Calculated properties

* ScMg2Zn3 (P4/mmm): r2SCAN formation enthalpy -0.20 eV per atom
* C16H14N4O4 (P2_1/c): r²SCAN+rVV10 formation enthalpy -0.20 eV per atom
* TlS2AtO8 (C2/m): r2SCAN formation enthalpy -1.14 eV per atom
* Sr3NiSn3 (C2/m): r2SCAN formation enthalpy -0.61 eV per atom
* CsAcTa2O7 (P4/mmm): r2SCAN formation enthalpy -3.23 eV per atom
* Sr3Cu4Si2 (C2/m): r2SCAN formation enthalpy -0.26 eV per atom
* SrLaAuZn (F-43m): r2SCAN formation enthalpy -0.52 eV per atom
* NbHTe2 (R3m): r²SCAN+rVV10 formation enthalpy -0.56 eV per atom